Measurements on PbTiO3 (P4mm) find a density of 7.999 g/cm³ (tetragonal, single crystal).
Q: What does r2SCAN+U give for tetragonal lead titanate?
A: The crystal density is 7.60 g/cc and the E_hull (compound itself excluded from the hull) is -21 meV atom⁻¹.

In experiments on Ti2N (P42/mnm), the density is 4.913 g/cm³ (X-ray density).
Task: estimate the r2SCAN meta-GGA result for dititanium nitride (space group P4/nmm).
Answer: crystal density 4.98 g/cc, E_hull (compound itself excluded from the hull) 86 meV atom⁻¹, crystal binding energy relative to isolated atoms 6.09 eV/atom and Fermi-level density of states 0.46 per eV per atom

Q: What does r2SCAN+rVV10 give for Cl4 N3 Sb1 (space group P21/c)?
A: The crystal density is 2.82 g/cc, the E_hull (compound itself excluded from the hull) is 332 meV atom⁻¹ and the crystal binding energy relative to isolated atoms is 3.10 eV/atom.

As measured, Hg2 Se4 Sn1 (I-4) has a density of 7.13 g/cm³ (thiogallate (defect chalcopyrite), calculated from lattice parameters, X-ray).
Task: estimate the r2SCAN+rVV10 result for Hg2 Se4 Sn1 (space group I-4).
Answer: crystal density 7.05 g/cc, E_hull (compound itself excluded from the hull) 12 meV atom⁻¹ and crystal binding energy relative to isolated atoms 2.57 eV/atom

As measured, CoAs2 (P21/c) has a density of 7.479 g/cm³ (monoclinic, 300 K).
Task: estimate the r2SCAN meta-GGA result for monoclinic cobalt diarsenide.
Answer: crystal density 7.54 g/cc and crystal binding energy relative to isolated atoms 3.77 eV/atom

Q: What does r2SCAN meta-GGA give for NaY2Te3 (space group Immm)?
A: The crystal density is 5.35 g/cc, the E_hull (compound itself excluded from the hull) is 17 meV atom⁻¹, the crystal binding energy relative to isolated atoms is 4.25 eV/atom and the Fermi-level density of states is 0.36 per eV per atom.

Experiment gives Cu2CdSiS4 (Pmn21) a density of 4.27 g/cm³ (orthorhombic, X-ray density).
Q: What does r2SCAN meta-GGA give for Cu2CdSiS4 (space group Pmn21)?
A: The crystal density is 4.30 g/cc and the crystal binding energy relative to isolated atoms is 3.81 eV/atom.

As measured, Ge3 O8 Zn2 (P4332) has a density of 5.72 g/cm³ (ordered spinel, X-ray density).
Q: What does r2SCAN meta-GGA give for Ge3 O8 Zn2 (space group P4332)?
A: The crystal density is 5.71 g/cc, the E_hull (compound itself excluded from the hull) is 5 meV atom⁻¹ and the crystal binding energy relative to isolated atoms is 4.65 eV/atom.

Measurements on Ba3MgTa2O9 (P-3m1) find a density of 7.636 g/cm³ (1:2 ordered hexagonal perovskite, theoretical density from lattice parameters).
Task: estimate the r2SCAN meta-GGA result for barium magnesium tantalate (space group P-3m1).
Answer: crystal density 7.61 g/cc, E_hull (compound itself excluded from the hull) -69 meV atom⁻¹ and crystal binding energy relative to isolated atoms 6.60 eV/atom

In the lab, InSe (phase not stated) shows a density of 5.55 g/cm³.
Q: What does r2SCAN+rVV10 give for indium monoselenide (space group Pnnm)?
A: The crystal density is 6.07 g/cc, the E_hull (compound itself excluded from the hull) is 16 meV atom⁻¹ and the crystal binding energy relative to isolated atoms is 3.30 eV/atom.

Q: What does r2SCAN meta-GGA give for Cu2 S1 Se2 Sn1 (space group Cmc21)?
A: The crystal density is 5.44 g/cc, the E_hull (compound itself excluded from the hull) is 41 meV atom⁻¹ and the crystal binding energy relative to isolated atoms is 3.52 eV/atom.

Task: estimate the r2SCAN meta-GGA result for Zr2Cd (space group I4/mmm).
Answer: crystal density 7.34 g/cc, E_hull (compound itself excluded from the hull) -5 meV atom⁻¹, crystal binding energy relative to isolated atoms 4.27 eV/atom and Fermi-level density of states 0.89 per eV per atom

Q: What does r2SCAN+U give for magnesium dimolybdate (space group P2/c)?
A: The crystal density is 3.58 g/cc and the E_hull (compound itself excluded from the hull) is 47 meV atom⁻¹.

In the lab, Mg3Bi2 (P-3m1) shows a density of 5.945 g/cm³ (298 K).
Task: estimate the r2SCAN+rVV10 result for α-magnesium bismuthide.
Answer: crystal density 5.93 g/cc, E_hull (compound itself excluded from the hull) -76 meV atom⁻¹ and crystal binding energy relative to isolated atoms 2.41 eV/atom

Task: estimate the r2SCAN meta-GGA result for Ba1 Fe2 O1 S2 (space group Pmmn).
Answer: crystal density 4.48 g/cc, E_hull (compound itself excluded from the hull) 16 meV atom⁻¹ and crystal binding energy relative to isolated atoms 4.85 eV/atom

Task: estimate the r2SCAN meta-GGA result for Cu2 S2 Se2 Si1 Zn1 (space group Pmn21).
Answer: crystal density 4.72 g/cc, E_hull (compound itself excluded from the hull) 18 meV atom⁻¹ and crystal binding energy relative to isolated atoms 3.68 eV/atom

Q: What does r2SCAN meta-GGA give for Y2O2(O2) (space group P-3m1)?
A: The crystal density is 4.92 g/cc and the E_hull (compound itself excluded from the hull) is 124 meV atom⁻¹.

Q: What does r2SCAN meta-GGA give for Sc5 Si6 (space group Cmmm)?
A: The crystal density is 3.34 g/cc, the E_hull (compound itself excluded from the hull) is 29 meV atom⁻¹, the crystal binding energy relative to isolated atoms is 5.13 eV/atom and the Fermi-level density of states is 0.37 per eV per atom.

Q: What does r2SCAN meta-GGA give for Hf1 Mn1 O6 Sr2 (space group I4/m)?
A: The crystal density is 6.85 g/cc, the E_hull (compound itself excluded from the hull) is 3 meV atom⁻¹ and the crystal binding energy relative to isolated atoms is 6.16 eV/atom.

Q: What does r2SCAN meta-GGA give for As2 Fe2 K1 (space group I4/mmm)?
A: The crystal density is 4.62 g/cc, the E_hull (compound itself excluded from the hull) is -79 meV atom⁻¹ and the crystal binding energy relative to isolated atoms is 3.58 eV/atom.

Q: What does r2SCAN meta-GGA give for Ni1 O10 Te2 V2 (space group P-1)?
A: The crystal density is 5.37 g/cc, the E_hull (compound itself excluded from the hull) is -6 meV atom⁻¹ and the crystal binding energy relative to isolated atoms is 4.90 eV/atom.

Task: estimate the r2SCAN+rVV10 result for Ag2 Mg1 S4 Sn1 (space group P-42m).
Answer: crystal density 4.30 g/cc, E_hull (compound itself excluded from the hull) 45 meV atom⁻¹ and crystal binding energy relative to isolated atoms 3.63 eV/atom

Q: What does r2SCAN+U+rVV10 give for In2 O7 V2 (space group Fd-3m)?
A: The crystal density is 6.22 g/cc and the E_hull (compound itself excluded from the hull) is 64 meV atom⁻¹.

Task: estimate the r2SCAN+rVV10 result for Ag1 Br6 Rb2 Rh1 (space group P-3m1).
Answer: crystal density 4.67 g/cc, E_hull (compound itself excluded from the hull) 19 meV atom⁻¹ and crystal binding energy relative to isolated atoms 3.07 eV/atom

Task: estimate the r2SCAN meta-GGA result for C4 Mo1 Zr4 (space group I4/m).
Answer: crystal density 6.85 g/cc, E_hull (compound itself excluded from the hull) 126 meV atom⁻¹, crystal binding energy relative to isolated atoms 7.30 eV/atom and Fermi-level density of states 0.40 per eV per atom

Q: What does r2SCAN meta-GGA give for Hg12 Mg1 (space group Im-3)?
A: The crystal density is 12.45 g/cc, the crystal binding energy relative to isolated atoms is 0.58 eV/atom and the Fermi-level density of states is 0.35 per eV per atom.

Task: estimate the r2SCAN meta-GGA result for Al3 Nd2 Pt4 (space group Cmce).
Answer: crystal density 11.45 g/cc, E_hull (compound itself excluded from the hull) 25 meV atom⁻¹ and Fermi-level density of states 0.48 per eV per atom

Task: estimate the r2SCAN+rVV10 result for In3GaO6 (space group R-3).
Answer: crystal density 7.00 g/cc, E_hull (compound itself excluded from the hull) 18 meV atom⁻¹ and crystal binding energy relative to isolated atoms 4.76 eV/atom

Q: What does r2SCAN meta-GGA give for V2SnC MAX phase?
A: The crystal density is 7.14 g/cc, the E_hull (compound itself excluded from the hull) is 44 meV atom⁻¹, the crystal binding energy relative to isolated atoms is 5.44 eV/atom and the Fermi-level density of states is 0.56 per eV per atom.

Task: estimate the r2SCAN+D4 result for Ir3 Sc4 (space group R-3m).
Answer: crystal density 9.75 g/cc, E_hull (compound itself excluded from the hull) 24 meV atom⁻¹ and Fermi-level density of states 0.59 per eV per atom

Q: What does r2SCAN meta-GGA give for F6 La1 Rh1 (space group R-3)?
A: The crystal density is 4.77 g/cc, the E_hull (compound itself excluded from the hull) is 91 meV atom⁻¹ and the crystal binding energy relative to isolated atoms is 4.90 eV/atom.

Task: estimate the r2SCAN meta-GGA result for Al1 Lu1 Pt2 (space group P63/mmc).
Answer: crystal density 13.67 g/cc, crystal binding energy relative to isolated atoms 6.08 eV/atom and Fermi-level density of states 0.536 per eV per atom